Compound; Symmetry; Case; Method; Remark; Formation energy relative to the most stable O site in the extreme Sc-rich limit, where a native defect has zero formation energy [eV]; Formation energy relative to the most stable O site in the extreme Si-rich limit, where a native defect has zero formation energy [eV]; E_f − E_f,min for O sites at mid-range chemical potentials [eV]
scandium monosilicide (ScSi); Cmcm; V_Sc–O_i, in a hole beside the vacant site; PBEsol; not checked against measurements; 5.61; 1.12; 2.82